Calculated properties

TASK on r²SCAN geometries run on MgZnO₂ (Pmc2₁) with 3.12% Sn on the Mg site, 6.6×10²⁰ Sn atoms/cm³, ordered alloy, periodic array of neutral dopants, at the undoped r2SCAN lattice, no spin-orbit coupling (remark: not checked against measurements) finished: computed band centre of the Sn s gap band above the VBM = 1.71 eV, computed Sn s gap-state band bottom, measured from the valence-band maximum = 1.66 eV, computed upper edge of the Sn s impurity band in the gap, above the VBM = 1.72 eV, percentage occupation of the Sn s level in the gap = 100 %, projected weight on Sn of the Sn s-orbital gap state = 29 %